When substitutional Au in C (space group Fd3̄m) (charge 0, spin 3/2, about Td symmetry, nucleus: Au with 4 C at 1.91 Å, part of the defect and with the most spin) is calculated with r2SCAN on HSE06 geometries (remark: transition-metal guests' couplings missed their lab check; the orbital term is left out, and may be large), the ¹⁹⁷Au Fermi contact term a_iso is -89.1 MHz and the ¹⁹⁷Au hyperfine anisotropy parameter (A_∥ − a_iso)/2 is 0.00 MHz. We ran DFT-HSE06 on Au on Si's site next to Te on Si's site in diamond cubic Si (space group Fd-3m) (charge 0, spin 1/2, about Cs symmetry, nucleus: Au with 3 Si at 2.35 to 2.38 Å and 1 Te at 2.75 Å, part of the defect and with the most spin) (remark: transition-metal guests' couplings missed their lab check; the orbital term is left out, and may be large) and found that its ¹⁹⁷Au Fermi contact term a_iso is -45.3 MHz and its ¹⁹⁷Au hyperfine anisotropy parameter (A_∥ − a_iso)/2 is 20.6 MHz.